Ge<sub>3</sub>Si<sub>5</sub>C<sub>4</sub> [Pm], at a pressure of 10 GPa by PBE → lattice constant a 4.775 angstrom, b-axis lattice constant 2.878 angstrom, unit cell dimension c 11.17 angstrom, ρ 4.399 g/cm³, mean distance to the closest neighbouring atom 1.900 angstrom, minimum first-shell distance around Si 1.825 angstrom
WSiC<sub>2</sub> [I-42d], +1% isotropic strain within the (001) plane by PBEsol → lattice constant a 4.670 angstrom, unit cell dimension c 8.554 angstrom, ρ 8.401 g/cm³, mean distance to the closest neighbouring atom 1.933 angstrom, minimum first-shell distance around Si 1.896 angstrom, first-shell Si bond distance (max.) 1.896 angstrom
Pb3Sn2ZnTe6 [P4mm] by r2SCAN → lattice constant a 4.532 angstrom, unit cell dimension c 19.00 angstrom, ρ 7.188 g/cm³, mean distance to the closest neighbouring atom 3.018 angstrom
CoNi3Si8 [Cmmm], -1% uniaxial strain along [001] by PBE → lattice constant a 7.646 angstrom, b-axis lattice constant 10.86 angstrom, unit cell dimension c 3.792 angstrom, ρ 4.849 g/cm³, mean distance to the closest neighbouring atom 2.322 angstrom, minimum first-shell distance around Si 2.311 angstrom
PdNi3Ge2Si2 [Pm], +1.6% biaxial strain in the (100) plane by PBEsol → lattice constant a 5.258 angstrom, b-axis lattice constant 3.464 angstrom, unit cell dimension c 5.906 angstrom, ρ 7.471 g/cm³, mean distance to the closest neighbouring atom 2.335 angstrom, minimum first-shell distance around Si 2.300 angstrom
HfZr2TiO8 [Pm], +3% biaxial strain in the (001) plane by PBEsol → lattice constant a 6.540 angstrom, b-axis lattice constant 4.061 angstrom, unit cell dimension c 9.013 angstrom, ρ 3.724 g/cm³, mean distance to the closest neighbouring atom 1.941 angstrom, minimum first-shell distance around Ti 1.809 angstrom
vanadium aluminum nitride (V<sub>3</sub>Al<sub>2</sub>N) [P4<sub>1</sub>32] by r2SCAN → lattice constant a 6.593 angstrom, ρ 5.118 g/cm³, mean distance to the closest neighbouring atom 2.186 angstrom, minimum first-shell distance around Al 2.441 angstrom, first-shell Al bond distance (max.) 2.816 angstrom
copper thiogallate [P3m1], +2% isotropic strain within the (0001) plane by PBEsol → lattice constant a 3.825 angstrom, unit cell dimension c 6.094 angstrom, ρ 4.245 g/cm³, first-shell S bond distance (max.) 2.421 angstrom, relative change in the (0001) interplanar spacing -1.186 %; vs experimental value: unstrained CuGaS2 (chalcopyrite, I-42d): density 4.35 g/cm³